Computed values

According to r2SCAN, Pb2NbSnO6 (P4/mmm) has a DOS near EF (about ±0.2 eV) of 0.360 states/eV per atom.